Computed values

formula; space group; system; theory; remark; result; expt.
CaCdH2O2F2; Pm, No. 6; -; r2SCAN+D3(BJ)-ATM; -; static k value 7.1; -
Zr3Si5; P-62m, No. 189; -; HSE06; -; density of states N(E) averaged over approximately E_F ± 0.2 eV 0.455 states/eV per atom; -
ScInS3; R3c, No. 161; -; r²SCAN; -; "density 3.900 g cm⁻³; mean nearest-neighbour distance 2.558 angstrom; unit cell dimension a 6.537 angstrom; c lattice constant 17.67 angstrom; average In-site bond length (6 nearest neighbors) 2.652 angstrom"; -
CaSn2N2; R-3m, No. 166; -; optB86b-vdW; -; calculated direct band gap 1.251 eV; -
Ca2MgNAs; P4/mmm; -; PBEsol; -; formation energy from the elements -1.05 eV/atom; -
trichromium silicide (Cr3Si); Fm-3m, No. 225; -; PBEsol; -; "elastic tensor component C12 199.6 GPa; elastic tensor component C44 139.1 GPa; largest atomic spin magnetic moment 0.647 μ_B; Voigt-Reuss-Hill Poisson ratio ν_VRH 0.325; v_L (polycrystal) 7.240 km/s; transverse sound velocity v_t of the polycrystalline aggregate 3.689 km/s"; Cr3Si (Pm-3n): Poisson's ratio = 0.286
tin(IV) sulfide (SnS2); Pnnm, No. 58; -; WC; -; calculated bandgap energy 0.00 eV; SnS2 (hexagonal, P-3m1): band gap = 2.3 eV
Ba3In2O6; I4/mmm, No. 139; +4.5% shear deformation between [110] and [001]; HSE06; -; "mean nearest-neighbour distance 2.243 angstrom; minimum first-shell distance around Ba 2.558 angstrom; distance from Ba to its farthest first-shell neighbor 2.811 angstrom"; -
hafnia (HfO2); P4_2/nmc, No. 137; (110) in-plane biaxial strain of +3%; PBEsol; -; "E(ε) − E(0) 23.52 meV atom⁻¹; average of the two in-plane principal stresses (tension taken as positive) 11.06 GPa"; -
BaLaAgS3; Cmcm, No. 63; +1.5% [001] uniaxial strain; PBEsol; without LO-TO splitting; ω_max(Γ) 267 cm⁻¹; -
In3TePS; P3m1, No. 156; -; PBEsol; -; resistivity ρ at 300 K 19.6 micro-ohm cm; -
Lu2Zr2O7 pyrochlore; -; -; PBEsol; -; "elastic tensor component C44 83.02 GPa; Voigt-Reuss-Hill Poisson ratio ν_VRH 0.280; v_L (polycrystal) 6.243 km/s; transverse sound velocity v_t of the polycrystalline aggregate 3.450 km/s; Debye temperature Θ_D from the average sound velocity 491.9 K"; -
Co2CuAl2; Cm, No. 8; -; HSE06; -; "density of states N(E) averaged over approximately E_F ± 0.4 eV 0.258 states/eV per atom; spin polarization P close to the Fermi level -1.61 %; largest atomic spin magnetic moment 1.898 μ_B"; -
MgScRh; P-62m; -; optB86b-vdW; -; formation energy from the elements -0.58 eV/atom; -
SrLa2Zn3; P4/mmm, No. 123; -; HSE06; -; formation energy from the elements -0.28 eV/atom; -
Sr2Rh3Zn; R-3m, No. 166; lattice fixed to that of La2Rh3Zn; PBEsol; -; resistivity ρ at 300 K 48.8 micro-ohm cm; -